DFT results

Task: estimate the DFT-r2SCAN result for an O atom (bonded to 2 In, 1 Ga and 1 Zn; 3.44 Å from the defect) at interstitial H (charge -1; as a hydroxyl; nearest metals Zn at 2.3 Å, In at 2.5 Å, In at 2.6 Å, In at 2.7 Å and In at 2.9 Å) in amorphous InGaZnO4 (cooled at 270 K/ps) (remark: not checked against measurements; a learned potential made the glass; metals trap two of the electrons, and in HSE06 such forms are almost never as stable as charge +1; without the cell's charged background, about 0.2 eV higher per unit of positive charge; with the core hole its sign may differ).
Answer: initial-state O 1s binding-energy shift (relative to its element's mean in the defect-free film) -0.55 eV and initial-state O 1s binding-energy shift (relative to the same atom without the defect) 0.01 eV